[DD-PBE0 on HSE06 geometries] monoclinic ZrO2 in P2_1/c, fluorine replacing oxygen adjacent to strontium replacing zirconium, charge 0, spin 1/2, on the O site with 3 Zr at a mean 2.09 Å, about C1 symmetry, nucleus: Zr with 7 O at 2.04 to 2.31 Å, 3.94 Å from the atom with the most spin (remark: this charge is never the stable one; the isotropic part lacks core polarization): ⁹¹Zr dipolar hyperfine term T (A∥ = a_iso + 2T) = -3.96 MHz